Calculated properties

a-InGaZnO4 (low density, 5.53 g/cc), O atom (bonded to 2 In, 1 Ga and 1 Zn; 3.81 Å from the defect) at an O vacancy holding one H (charge -1; as H on metal; the missing O was bonded to 3 In and 1 Ga; nearest metals Zn at 1.4 Å, In at 1.8 Å, In at 2.3 Å, Ga at 3.0 Å and Ga at 3.5 Å) / r²SCAN (remark: such values missed their lab check; a learned potential made the glass; metals trap two of the electrons, and in HSE06 such forms are almost never as stable as charge +1; includes a lasting rearrangement of the glass) / ¹⁷O C_Q: -1.87 MHz / asymmetry parameter of the nuclear quadrupole interaction: 0.17